{"formula": "B2 Fe1 O4", "sg": "C2/c, No. 15", "case": "Cu replacing Fe, 1 in 4", "xc": "DFT-PBEsol", "remark": "not the ground state", "mean density of states in a window of roughly ±0.4 eV centred on EF [states/eV per atom]": 0.215, "spin polarization P close to the Fermi level [%]": -85.86, "net magnetic moment of the simulation cell (spin only) [μ_B]": 13, "maximum atom-resolved spin moment [μ_B]": 3.627}
{"formula": "Ta3W5C3N5", "sg": "Pm", "case": "neutral N vacancy (site 2 of 5), 32-atom cell", "xc": "DFT-HSE06", "mean density of states in a window of roughly ±0.4 eV centred on EF [states/eV per atom]": 0.310}
{"formula": "Pd3 Se3 Te1", "sg": "Cm, No. 8", "xc": "HISS", "mean density of states in a window of roughly ±0.4 eV centred on EF [states/eV per atom]": 0.326, "alloy formation enthalpy from the C2/m parent compounds Pd3Te4 and Pd3Se4 [meV atom⁻¹]": 6.290}
{"formula": "B20 PtAl", "sg": "P213", "case": "Mg substituting for Al, 25% Mg", "xc": "DFT-HSE06", "mean density of states in a window of roughly ±0.4 eV centred on EF [states/eV per atom]": 0.321}
{"formula": "Al2 La1 Sc1", "sg": "Fm-3m, No. 225", "xc": "HSE12s", "mean density of states in a window of roughly ±0.4 eV centred on EF [states/eV per atom]": 0.369}
{"formula": "Hf4AlGe7", "sg": "C2", "case": "neutral Ge-on-Al antisite, 48-atom cell", "xc": "DFT-HSE06", "mean density of states in a window of roughly ±0.4 eV centred on EF [states/eV per atom]": 0.176}
{"formula": "Zr12V11BiC4", "sg": "R3m", "xc": "DFT-HSE06", "mean density of states in a window of roughly ±0.4 eV centred on EF [states/eV per atom]": 0.816}
{"formula": "MoCoPt14", "sg": "P4/mmm", "case": "neutral Pt vacancy (site 4 of 5), 32-atom cell", "xc": "r2SCAN+rVV10", "mean density of states in a window of roughly ±0.4 eV centred on EF [states/eV per atom]": 1.020, "spin polarization P close to the Fermi level [%]": -0.96, "net magnetic moment of the simulation cell (spin only) [μ_B]": 5.774, "maximum atom-resolved spin moment [μ_B]": 2.327}
{"formula": "Cr4 Ga1 W1", "sg": "F-43m, No. 216", "case": "Cd replacing Ga, 1 in 4", "xc": "DFT-HSE06", "mean density of states in a window of roughly ±0.4 eV centred on EF [states/eV per atom]": 0.375}
{"formula": "Ba2 Pt1 Zn2", "sg": "C2/m, No. 12", "xc": "DFT-HSE06", "mean density of states in a window of roughly ±0.4 eV centred on EF [states/eV per atom]": 0.554}
{"formula": "Al5 Co2", "sg": "P6_3/mmc, No. 194", "case": "Re replacing Co (12-fold site), 1 in 8", "xc": "DFT-r2SCAN", "mean density of states in a window of roughly ±0.4 eV centred on EF [states/eV per atom]": 0.364}
{"formula": "Co1 Ru8", "sg": "C2/m, No. 12", "xc": "v2-sregTM", "mean density of states in a window of roughly ±0.4 eV centred on EF [states/eV per atom]": 1.134}